DFT results

DFT-r2SCAN predicts that V3Mo2Mn (Cmmm, no. 65) has a cell volume per atom of 13.9 Å3/atom.